DFT results

ZnAs (Pbca) by derived from HSE06 and from an estimate of the branch point (r²SCAN) => shifted branch-point energy relative to the conduction band minimum -0.877 eV
FeF2 (001) covered by InGaSb2 (001) [zincblende (100)] by r²SCAN+rVV10 with HSE06 band edges => valence band discontinuity ΔEv (positive if higher in InGaSb2) 1.50 eV, conduction band discontinuity ΔEc (positive if higher in InGaSb2) -2.10 eV
InAs (110) on BAs (110) by r²SCAN+rVV10 => work of separation 1.25 J m⁻², minimum atom–atom distance between film and substrate 2.07 Å, interface dipole potential -0.931 eV
Y2Ti2O7 (100) with a Nb (100) overlayer by r²SCAN+rVV10 with HSE06 band edges (remark: this method failed a lab check: a barrier's change between two metals on one substrate) => Schottky barrier Φn 0.380 eV, Schottky barrier Φp 4.12 eV
Pm-3m LuPd(100) on Fm-3m CaO(100) by r²SCAN+rVV10 with HSE06 band edges (remark: this method failed a lab check: a barrier's change between two metals on one substrate) => Schottky barrier Φn 0.114 eV, Schottky barrier Φp 5.20 eV
Ga2AsP (110) with a K overlayer by r²SCAN with HSE06 band edges (remark: this method failed a lab check: a barrier's change between two contacts on one III–V crystal; this method failed a lab check: a barrier's change between two nitrides or other such compounds on Si or Ge) => Schottky barrier Φn 1.09 eV, Schottky barrier Φp 0.718 eV
Ru5Si3 (010) on MgSiAs2 (110) by r²SCAN+rVV10 (remark: this method failed a lab check: work of separation) => work of separation 2.67 J m⁻²
Mo (110) on Si2N2O (110) by r²SCAN+rVV10 (remark: this method failed a lab check: work of separation) => work of separation 2.48 J m⁻²
Im-3m Li(111) on P21/c MoO2(10-1), fit 3 by r²SCAN+rVV10 => work of separation 3.21 J m⁻², minimum atom–atom distance between film and substrate 1.80 Å, Φ(Li) − Φ(MoO2) -1.90 eV
CdBr2/antimonene bilayer by r²SCAN+rVV10 => binding energy between the layers 9.63 meV/Å², separation between the two sheets 3.76 Å, interface dipole energy -0.0403 eV
ZrGe2 (010) on Ti2AlN (0001) by r²SCAN+rVV10 => minimum atom–atom distance between film and substrate 2.62 Å
BaO (100) on SrSe (100) by r²SCAN+rVV10 => work of separation 0.415 J m⁻², minimum atom–atom distance between film and substrate 2.54 Å, interface dipole potential -1.35 eV
Si (110) with a K (110) overlayer by r²SCAN+rVV10 with HSE06 band edges (remark: this method failed a lab check: a barrier's change between two metals on one substrate) => Schottky barrier Φn 0.789 eV, Schottky barrier Φp 0.327 eV [experiment: K on Si: Schottky barrier for electrons 0.73 eV ((111) face, 80 K, n-type Si, polycrystalline metal, UHV cleaved, C-V)]
WSe2 (0001) covered by rhombohedral CuAlO2 (01-12) by r²SCAN+rVV10 with HSE06 band edges => valence band discontinuity ΔEv (positive if higher in CuAlO2) -0.860 eV, conduction band discontinuity ΔEc (positive if higher in CuAlO2) 1.22 eV
InP (001) with a Sc overlayer by r²SCAN with HSE06 band edges (remark: this method failed a lab check: a barrier's change between two contacts on one III–V crystal; this method failed a lab check: a barrier's change between two nitrides or other such compounds on Si or Ge) => Schottky barrier Φn 0.0850 eV, Schottky barrier Φp 1.25 eV
Ca3Ti2O7 (110) on PdF4 (100) by r²SCAN+rVV10 => work of separation 1.41 J m⁻², minimum atom–atom distance between film and substrate 2.00 Å, interface dipole potential -4.05 eV
F-43m SiC(100) on Fm-3m SrS(100) by r²SCAN+rVV10 with HSE06 band edges => valence band discontinuity ΔEv (positive if higher in SiC) 1.19 eV, conduction band discontinuity ΔEc (positive if higher in SiC) -5.58e-05 eV
Ag (111) on PtS (101) by r²SCAN+rVV10 => minimum atom–atom distance between film and substrate 2.42 Å, interface dipole potential -0.750 eV
BP (110) on GdScO3 (001), lattice match 2 by r²SCAN+rVV10 => work of separation 2.33 J m⁻², minimum atom–atom distance between film and substrate 1.44 Å, interface dipole potential 3.67 eV
cubic ZnS (110) covered by BaZrO3 (110) by r²SCAN+rVV10 with HSE06 band edges => valence band discontinuity ΔEv (positive if higher in BaZrO3) -1.82 eV, conduction band discontinuity ΔEc (positive if higher in BaZrO3) -0.546 eV
I4/mmm WSi2(110) on R-3 MgTiO3(0001) by r²SCAN+rVV10 with HSE06 band edges (remark: this method failed a lab check: a barrier's change between two metals on one substrate) => Schottky barrier Φn 1.64 eV, Schottky barrier Φp 3.63 eV
interface of ZnxMg1−xSe (x = 0.5) with ZnxMg1−xSe (x = 0.875), strained to GaAs (001) by HSE06 + SOC => conduction band discontinuity ΔEc (positive if higher in Zn0.875Mg0.125Se) -0.167 eV, valence band discontinuity ΔEv (positive if higher in Zn0.5Mg0.5Se) -0.282 eV, computed Eg(Zn0.5Mg0.5Se) 2.87 eV, computed Eg(Zn0.875Mg0.125Se) 2.42 eV
Fm-3m Pt(110) on Fm-3m HfO2(110), fit 4 by r²SCAN+rVV10 (remark: this method failed a lab check: work of separation) => work of separation 1.69 J m⁻²
Hf (10-10) on Ba2TiO4 (001), lattice match 2 by r²SCAN+rVV10 => minimum atom–atom distance between film and substrate 2.03 Å, interface dipole potential 2.31 eV
ZnGa2O4 (100) with a TiN (100) overlayer by r²SCAN+rVV10 with HSE06 band edges (remark: this method failed a lab check: a barrier's change between two metals on one substrate) => Schottky barrier Φn 0.251 eV, Schottky barrier Φp 4.17 eV
Fm-3m Xe(100) on Pnma BaCeO3(010) by r²SCAN+rVV10 => work of separation 0.236 J m⁻², minimum atom–atom distance between film and substrate 3.59 Å, interface dipole potential 0.357 eV
F2 O1 Sb2 Sr2 Ti2 (I4/mmm, #139) by r²SCAN => ρ 5.31 g/cm³, energy above the lowest-energy combination of other phases -49 meV atom⁻¹, E_coh 5.00 eV/atom, density of states at the Fermi energy 0.02 per eV per atom
InI (010) on WSe2 (0001) by r²SCAN+rVV10 => work of separation 0.314 J m⁻², minimum atom–atom distance between film and substrate 3.45 Å, interface dipole potential -0.117 eV
WSSe/MgPSe3 bilayer by HSE06 with r²SCAN's spin-orbit shift => computed Eg(MgPSe3) 3.04 eV, computed Eg(WSSe) 1.90 eV
GeSe (001) covered by Rb2Se3 (010), lattice match 2 by r²SCAN+rVV10 with HSE06 band edges => valence band discontinuity ΔEv (positive if higher in Rb2Se3) -0.309 eV, conduction band discontinuity ΔEc (positive if higher in Rb2Se3) -0.0964 eV
1L-GaSe in contact with Ru (0001) by r²SCAN+rVV10 with HSE06 band edges (remark: this method failed a lab check: a barrier's change between two contacts, against spectra) => Schottky barrier Φn 0.904 eV, Schottky barrier Φp 2.08 eV
Mo2C (010) on BaO2 (110) by r²SCAN+rVV10 (remark: this method failed a lab check: work of separation) => work of separation 3.52 J m⁻²